When strontium cerate (SrCeO3) [No. 161] is calculated with Boltzmann equation in r2SCAN, the wave-like tunneling fraction of the lattice thermal conductivity at 600 K from the Boltzmann transport equation with r2SCAN is 23.06 %, the ratio of κL in the most conductive direction to that in the least conductive at 600 K (Boltzmann transport, r²SCAN) is 1.23, the κ_lat along the lowest-conductivity axis (T = 600 K, BTE, r²SCAN) is 1.87 W m-1 K-1, the r2SCAN BTE mode-averaged phonon linewidth normalized by frequency at 600 K is 7.93 % and the avg. lattice thermal conductivity (LTC) at 600 K with the r2SCAN meta-GGA is 2.16 W m-1 K-1.
When zircon-type hafnium silicate is calculated with Boltzmann equation in r2SCAN, the wave-like tunneling fraction of the lattice thermal conductivity at 600 K from the Boltzmann transport equation with r2SCAN is 5.00 %, the ratio of κL in the most conductive direction to that in the least conductive at 600 K (Boltzmann transport, r²SCAN) is 1.14, the κ_lat along the lowest-conductivity axis (T = 600 K, BTE, r²SCAN) is 9.06 W m-1 K-1, the r2SCAN BTE mode-averaged phonon linewidth normalized by frequency at 600 K is 2.10 % and the avg. lattice thermal conductivity (LTC) at 600 K with the r2SCAN meta-GGA is 9.5 W m-1 K-1.